Calculated properties

- NaAlNbP3O12 (R3c): DFT (r2SCAN) m* of holes parallel to the (001) plane 1.6 m₀, m*_h,∥c 5.5 m₀
- Mn9Nb2Sc (C2/m): DFT (r2SCAN) elastic stiffness constant C46 2.5 GPa
- Mo4Yb2BaO16 (C2/c): DFT (r2SCAN) energy above the ground-state hull 0.0 meV atom⁻¹, cohesive energy of the solid 5.85 eV per atom, density ρ 5.97 g/cm³, formation energy per atom including spin-orbit coupling -2.641 eV per atom
- SrPb2CrCl8 (P2/m): r²SCAN+U+rVV10 nearest-neighbour bond length d(Cr–Cl) 2.44 angstrom, nearest-neighbour bond length d(Pb–Cl) 2.81 angstrom, nearest-neighbour bond length d(Sr–Cl) 2.85 angstrom
- ZrTl2Cl5F (I4mm): r²SCAN+rVV10 E_form -2.03 eV per atom
- Rb3NpO4(OH)2·3H2O (C2/c): DFT (r2SCAN) O 2p electron count per atom (filled states) 4.8, band center ε_2p − E_VBM of occupied O states -2.47 eV, H 1s electron count per atom (filled states) 0.4, band center ε_1s − E_VBM of occupied H states -6.55 eV
- Sc4ZnC2Bi (P-6m2): DFT (r2SCAN) volume 17.9 Å³/atom
- Re2Sc5C7 (Cmmm): DFT (r2SCAN) volume-normalised absorption cross-section of a small spherical particle in water over 400–700 nm 12 μm²/μm³, volume-normalised absorption cross-section of a small spherical particle in water over 700–1350 nm 5.8 μm²/μm³
- In2Ba3O5F2 (I4/mmm): DFT (r2SCAN) conduction-band density-of-states effective mass 0.41 m₀, effective conduction band density of states (300 K) 6.6e+18 cm^-3, energy of the next conduction band above the lowest one 1.16 eV, effective mass of holes 0.83 m₀, density of states effective mass of holes 2.5 m₀, effective valence band density of states (300 K) 1e+20 cm^-3
- Pd2BaGe (Pmmn): DFT (r2SCAN) Ba 5p electron count per atom (filled states) 6.0, DOS-weighted average of E − E_F over occupied Ba 5p states -14.12 eV, Pd 4d electron count per atom (filled states) 9.4, DOS-weighted average of E − E_F over occupied Pd 4d states -3.32 eV, Ge 4s electron count per atom (filled states) 1.5, DOS-weighted average of E − E_F over occupied Ge 4s states -8.99 eV
- Au4NiSc5 (P4/mmm): DFT (r2SCAN) Sc 3d electron count per atom (filled states) 1.9, DOS-weighted average of E − E_F over occupied Sc 3d states -2.36 eV, Ni 3d electron count per atom (filled states) 8.9, DOS-weighted average of E − E_F over occupied Ni 3d states -1.94 eV, Au 5d electron count per atom (filled states) 9.6, DOS-weighted average of E − E_F over occupied Au 5d states -5.25 eV
- C13H13ClN2OS (P-1): hybrid DFT (HSE06) calculated bandgap 3.49 eV
- RhYSi2 (Cmcm): DFT (r2SCAN) density of states at the Fermi level 0.43 per eV per atom
- Eu2GeI6 (P-31m): r²SCAN+rVV10 shifted to the HSE06 gap direct absorption onset at α = 1 μm⁻¹ 3.10 eV, calculated energy difference ΔE (absorption onset minus band gap) 0.11 eV, direct absorption onset at α = 10 μm⁻¹ 3.51 eV, direct optical absorption coefficient α at λ = 589 nm 0.00 per μm, ideal solar cell efficiency for a 0.5 μm thick absorber with direct absorption only 3.3 %
- InYLa3 (Cmcm): DFT (r2SCAN) Drude plasma frequency 3.22 eV, RMS Fermi velocity 3.04 ×10⁵ m/s, interconnect figure of merit ρλ 15.6 ×10⁻¹⁶ Ω m², min. plasma freq. 2.82 eV, ħω_p (max) 3.70 eV, figure of merit ρλ along the optimal transport axis 11.8 ×10⁻¹⁶ Ω m²
- GaLiNa2Br4 (Imma): r²SCAN+rVV10 conduction-band effective mass along b 0.42 m₀, m_e* along a 0.86 m₀, effective mass of electrons along the crystallographic c axis 0.89 m₀